Crystal  Theory  Remark  Result
a single Cu adatom on two layers of pseudomorphic Au on Ru(0001)  r²SCAN+rVV10  not checked against measurements; the added element's arrangement is assumed  hopping diffusion barrier in the easiest direction 0.090 eV
individual B atom on the (111) surface of Cu  RPBE  the same calculation in r2SCAN+rVV10 missed its lab check on barriers  hopping diffusion barrier in the easiest direction 0.092 eV
isolated F atom on a single MoS2 layer  rev-vdW-DF2  the same calculation in r2SCAN+rVV10 missed its lab check on barriers  hopping diffusion barrier in the easiest direction 0.477 eV
single Co adatom on Co(0001) with 25% of the surface-layer atoms replaced by Ti  r²SCAN+rVV10  not checked against measurements; the added element's arrangement is assumed  hopping diffusion barrier in the easiest direction 0.842 eV
single Ru adatom on the Ta_0.75Ir_0.25 top layer of Ta(110)  GGA-PBEsol  not checked against measurements; the added element's arrangement is assumed  hopping diffusion barrier in the easiest direction 0.911 eV; barrier for exchange with a surface atom 0.833 eV
a single Mn adatom on monolayer 1T-HfS2  GGA-PBEsol  the same calculation in r2SCAN+rVV10 missed its lab check on barriers  hopping diffusion barrier in the easiest direction 0.859 eV
a single Cu adatom on Mo(110) under 3% of biaxial tension  r²SCAN+rVV10  not checked against measurements  hopping diffusion barrier in the easiest direction 0.283 eV
single Rh adatom on Rh(111) with 25% of the surface-layer atoms replaced by Sb  GGA-PBEsol  not checked against measurements; the added element's arrangement is assumed  hopping diffusion barrier in the easiest direction 0.167 eV
single Mo adatom on the W_0.75In_0.25 top layer of W(110)  r²SCAN+rVV10  not checked against measurements; the added element's arrangement is assumed  hopping diffusion barrier in the easiest direction 2.006 eV; barrier for exchange with a surface atom 2.489 eV
a single Co adatom on Si(111), with one Cl on each top Si atom  r²SCAN+rVV10  this method missed its lab check on barriers; the adatom is metastable, as it's lower once it enters or rearranges the surface; it may sink or react before it hops; it lies within the top layers, so is no ordinary adatom; may depend on the cell and k-mesh  hopping diffusion barrier in the easiest direction 0.623 eV
a single Ir adatom on Ti(0001) under 3% of biaxial tension  GGA-PBEsol  not checked against measurements  hopping diffusion barrier in the easiest direction 0.343 eV; barrier for exchange with a surface atom 0.910 eV
one adsorbed Mo atom on a (111)-oriented Ir substrate compressed by 1.5% along both in-plane directions  RPBE  not checked against measurements  hopping diffusion barrier in the easiest direction 0.515 eV
lone Au adatom on Ti-terminated TiN(111) with nothing else adsorbed  r²SCAN+rVV10  this method missed its lab check on barriers; the program warned about an electronic state; the slab's magnetism may be an artefact  hopping diffusion barrier in the easiest direction 0.138 eV
a single C adatom on Ni(111)  r²SCAN+rVV10  this method missed its lab check on barriers  hopping diffusion barrier in the easiest direction 0.358 eV